Calculated properties

DFT (PBEsol) gives CaScGa8 in C2/m (+1.5% shear strain between [001] and [010]) a strain energy E$_{s}$ of 0.286 meV/atom and a shear component of the stress tensor of 0.322 GPa.

DFT (PBE) predicts that AgFeOS in No. 160 has a ρ of 6.515 g/cm³, an average nearest-neighbor distance ⟨d$_{NN}$⟩ of 2.246 Å, a unit-cell edge length a of 3.056 Å, a cell length c of 20.02 Å and a mean distance d$_{avg}$ of the 15 nearest atoms from the S site of 2.860 Å.